DFT results

RPBE-D3//r2SCAN+rVV10 gives SiMe3(NHSiMe3) adsorbed on Si0.5Ge0.5(100), with OH on each dimer's Si and H on its Ge, on alternate sides of the row (intact molecule, surface coverage 0.82 nm^-2) (remark: not checked against measurements; one random arrangement of the alloy) a binding energy to the surface (negative if bound) of -0.79 eV.

RPBE//rev-vdW-DF2 predicts that RhCl3 on the (111) surface of rhodium precovered with 9.9 silicon atoms per nm² (slab area 1.01 × 10⁻¹⁴ cm² per cell) (remark: the same calculation in rev-vdW-DF2 missed its lab check on clean surfaces; a bond is so stretched that an adsorbate may be little more than its pieces; it may split as it lands) has a ΔE_ads (negative for stable adsorption) of -5.29 eV.

r2SCAN+rVV10//rev-vdW-DF2 predicts that AlH(CH3)2 adsorbed on (110)-oriented, Al/Ir-terminated IrAl after prior adsorption of 7.8 CH3 per nm² (slab area 1.02 × 10⁻¹⁴ cm² per cell) (remark: the same calculation in rev-vdW-DF2 missed its lab check on clean surfaces; an adsorbed state may be short-lived) has a ΔE_ads (negative for stable adsorption) of -0.69 eV.

r2SCAN+rVV10//rev-vdW-DF2 gives Ti(C6H6)2 adsorbed on Si-terminated C54-TiSi2(111) precovered with 8.8 Cl per nm² (1.82 nm² cell) (remark: the same calculation in rev-vdW-DF2 missed its lab check on clean surfaces; the surface itself rearranges; an adsorbed state may be short-lived; the layer has a lower arrangement that the search missed; may include a further rebuilding of the surface) a ΔE_ads (negative for stable adsorption) of -1.44 eV.

ωB97M-V//r2SCAN+rVV10 gives HBr on fluorinated α-Al2O3(1-102) with a terminal F coverage of 8.2 nm⁻² and a bridging F coverage of 8.2 nm⁻² (intact molecule, surface coverage 0.82 nm^-2) (remark: not checked against measurements; the surface is metastable, as it has a lower form) a binding energy to the surface (negative if bound) of -0.24 eV.

RPBE//rev-vdW-DF2 predicts that Si2H6 adsorbed on Ni/Si-terminated NiSi(111) precovered with 1.3 iPr-amd per nm² (1.54 nm² cell, iPr-amd: N,N'-diisopropylacetamidinate) (remark: the same calculation in rev-vdW-DF2 missed its lab check on clean surfaces; an adsorbed state may be short-lived) has a ΔE_ads (negative for stable adsorption) of 0.25 eV.

RPBE//rev-vdW-DF2 predicts that NH3 adsorbed on Ru(0001) precovered with 1.9 (MeCp) per nm² (1.59 nm² cell) (remark: the same calculation in rev-vdW-DF2 missed its lab check on clean surfaces) has a ΔE_ads (negative for stable adsorption) of -0.28 eV.

optB88-vdW//rev-vdW-DF2 gives Hacac adsorbed on Al/Ru-terminated RuAl(110) (Hacac: acetylacetone (enol)) (remark: the same calculation in rev-vdW-DF2 missed its lab check) a ΔE_ads (negative for stable adsorption) of -1.76 eV and a formation energy referenced to gas-phase CH4, H2O and H2 of 3.47 eV.